Task: estimate the r2SCAN with HSE06 band edges result for fluorine substituting for oxygen (FO) in Sr2P6O17 (P2_1) (Wyckoff position 2a at (0.23, 0.98, 0.04), chemical potentials most favourable to the defect).
Answer: formation energy with the Fermi level at midgap 1.01 eV

Q: What does r2SCAN with HSE06 band edges give for Lu vacancy in Lu2O2(O2) (C2/m) (in equilibrium with the phases into which the crystal would decompose) (remark: further charges may be stable)?
A: The formation energy with the Fermi level at midgap is 0.20 eV.